{"compound": "aqueous conversion of [Ge(C4H4O6)(OH)3(H2O)]⁻ (distorted octahedral, singlet, ligand bound by 1 alcohol O and 1 carboxyl O, protonated at alcohol O and carboxyl O) to [Ge(C4H4O6)(OH)3]⁻ (trigonal bipyramidal, singlet, ligand bound by 1 alcohol O and 1 carboxyl O, protonated at alcohol O and carboxyl O)", "system": "balanced by liquid water; ligand, in any protonation state: L-tartrate", "method": "PBE0-D3(BJ)/SMD//B3LYP-D4 with no outer waters", "remark": "not checked against measurements", "ΔG° at 25 °C [kJ/mol]": -21.8}